r²SCAN gives a neutral O vacancy (4-fold site) in Ba2BiNbO6 [I4/m] (40-atom cell, from the pure elements) an E<sub>form</sub> of 4.16 eV. r²SCAN gives the V<sub>O</sub> (q = 0) defect (site 1 of 3) in MnBaO<sub>3</sub> [No. 160] (30-atom supercell, elemental reference states) an E<sub>form</sub> of 3.45 eV. GGA-PBEsol predicts that the V<sub>Ag</sub> (q = 0) defect in AgPdSc<sub>2</sub> [No. 225] (32-atom supercell, elemental reference states) has an E<sub>form</sub> of 1.08 eV. AM05 predicts that the V<sub>Ti</sub> (q = 0) defect (site 2 of 2) in ordered Zr<sub>0.5</sub>Ti<sub>1.5</sub>N [No. 38] (24-atom supercell, elemental reference states) (remark: doubtful: it includes the strain energy of another functional's geometry) has an E<sub>form</sub> of 4.32 eV. HSE gives the V<sub>Se</sub> (q = 0) defect (site 1 of 4) in Sc<sub>2</sub>GeSe<sub>4</sub> [No. 160] (28-atom supercell, elemental reference states) (remark: doubtful: it includes the strain energy of another functional's geometry) an E<sub>form</sub> of 2.57 eV. LAK gives the V<sub>O</sub> (q = 0) defect (site 6 of 8) in Ag<sub>2</sub>Te<sub>3</sub>Mo<sub>3</sub>O<sub>16</sub> [No. 5] (24-atom supercell, elemental reference states) (remark: doubtful: it includes the strain energy of another functional's geometry) an E<sub>form</sub> of 2.86 eV. HSE predicts that the V<sub>In</sub> (q = 0) defect in InIrY<sub>2</sub> [No. 123] (32-atom supercell, elemental reference states) (remark: doubtful: it includes the strain energy of another functional's geometry) has an E<sub>form</sub> of 1.52 eV. GGA-PBEsol predicts that the N<sub>i</sub> (q = 0) defect in GaCuPd<sub>6</sub> [No. 123] (32-atom supercell, elemental reference states) has an E<sub>form</sub> of 1.82 eV. HSE predicts that the V<sub>Au</sub> (q = 0) defect in In<sub>4</sub>CuAu [No. 123] (24-atom supercell, elemental reference states) (remark: doubtful: it includes the strain energy of another functional's geometry) has an E<sub>form</sub> of 1.23 eV. BEEF-vdW gives the Rh<sub>Al</sub> (q = 0) defect (8-fold site) in Al<sub>4</sub>NiRh<sub>3</sub> [No. 123] (32-atom supercell, elemental reference states) an E<sub>form</sub> of 2.77 eV. GGA-PBEsol predicts that the Cd<sub>Sr</sub> (q = 0) defect in CdSr<sub>2</sub>O<sub>3</sub> [No. 71] (30-atom supercell, elemental reference states) has an E<sub>form</sub> of 3.51 eV. GGA-PBEsol predicts that the V<sub>Si</sub> (q = 0) defect in YSiO [No. 166] (24-atom supercell, elemental reference states) (remark: doubtful) has an E<sub>form</sub> of 1.91 eV.